## As3Te4 [C2/m]
r2SCAN+D3(BJ)-ATM results
density of states within about 0.4 eV of the Fermi level: 0.270 states/eV per atom

## Cs2RuCl2Br4 [I4/mmm]
LDA results
density of states within about 0.4 eV of the Fermi level: 0.514 states/eV per atom
spin polarisation near the Fermi level: -68.68 %
largest spin moment on one atom: 1.380 μB

## rock salt ScP
PBEsol results
density of states within about 0.4 eV of the Fermi level: 0.146 states/eV per atom

## HfNb2Fe9 [R-3m], V substituting for Nb, 1 in 6
optPBE-vdW results
remark: doubtful
density of states within about 0.4 eV of the Fermi level: 1.248 states/eV per atom
spin polarisation near the Fermi level: -11.08 %
net spin moment of the cell: 27.28 μB
largest spin moment on one atom: 1.499 μB

## ScHfN2 [P63/mmc], neutral point defect Sc_Hf, 32 atoms/cell
PBEsol results
density of states within about 0.4 eV of the Fermi level: 0.250 states/eV per atom

## Co3CuS8 [R-3]
r2SCAN+SOC results
density of states within about 0.4 eV of the Fermi level: 0.562 states/eV per atom

## AgNiPd3Sn [R3m]
r²SCAN results
density of states within about 0.4 eV of the Fermi level: 0.739 states/eV per atom

## Hf4NbMoN6 [Amm2]
PBEsol results
density of states within about 0.4 eV of the Fermi level: 0.335 states/eV per atom

## Ag2In [P-6m2]
OFR2 results
remark: doubtful
density of states within about 0.4 eV of the Fermi level: 0.258 states/eV per atom

## Ba2Sr2Ca3 [R-3m], Hf substituting for Ca (next to 3 Ba, 1 Ca and 4 Sr), 1 in 12
optB88-vdW results
density of states within about 0.4 eV of the Fermi level: 1.424 states/eV per atom

## Ca2Pd4AgSb3 [P-4m2]
vdW-DF results
density of states within about 0.4 eV of the Fermi level: 0.494 states/eV per atom

## CrMnFeNi5 [Immm]
PBEsol+SOC results
remark: doubtful
density of states within about 0.4 eV of the Fermi level: 0.914 states/eV per atom
largest spin moment on one atom: 2.876 μB
largest orbital moment on one atom, in size: 0.052 μB
energy of mixing from CrFe2Ni5 and CrMn2Ni5 in the I4/mmm structure: -6.140 meV/atom

## Hf4Zr2GaSb2 [Amm2]
BEEF-vdW results
density of states within about 0.4 eV of the Fermi level: 0.424 states/eV per atom
energy of mixing from Hf6GaSb2 and Zr6GaSb2 in the P-62m structure: -27.15 meV/atom

## IrCuZn6 [Pmm2], neutral point defect Ir_Zn (site 3 of 4), 32 atoms/cell
r2SCAN+SOC results
density of states within about 0.4 eV of the Fermi level: 0.329 states/eV per atom

## La2PdSi3 [Fmmm], neutral point defect V_Pd, 24 atoms/cell
TM results
density of states within about 0.4 eV of the Fermi level: 0.479 states/eV per atom

## LaIrPdGa2 [P4/nmm]
PBEsol results
density of states within about 0.4 eV of the Fermi level: 0.720 states/eV per atom

## Rh3PtGa2 [P2/m]
HSE06 results
density of states within about 0.4 eV of the Fermi level: 0.488 states/eV per atom

## WAl12 [Im-3], point defect Sb_W, sublattice concentration 1/4
HSE06 results
density of states within about 0.4 eV of the Fermi level: 0.267 states/eV per atom

## Nb3MnSe6 [P6322]
PBEsol results
density of states within about 0.4 eV of the Fermi level: 0.408 states/eV per atom
spin polarisation near the Fermi level: 50.12 %
largest spin moment on one atom: 3.711 μB

## Co5Cu2 [C2/m]
PBEsol results
density of states within about 0.4 eV of the Fermi level: 0.960 states/eV per atom
spin polarisation near the Fermi level: -60.04 %
largest spin moment on one atom: 1.613 μB

## hcp Ag, point defect Sb_Ag, Sb doping level: 5.56%
PBEsol results
density of states within about 0.4 eV of the Fermi level: 0.281 states/eV per atom

## Pd2SnSe3 [P-3]
optB88-vdW results
density of states within about 0.4 eV of the Fermi level: 0.501 states/eV per atom

## YbCuSb [P63/mmc], point defect Pd_Cu, sublattice concentration 1/8
PBEsol results
remark: doubtful: the average over energy may be far from the value at the Fermi level itself, and can even change the other way
density of states within about 0.4 eV of the Fermi level: 4.729 states/eV per atom

## In2Al2N3Sb [Pm], C substituting for N (site 3 of 6), 1 in 12
HSE06 results
density of states within about 0.4 eV of the Fermi level: 0.070 states/eV per atom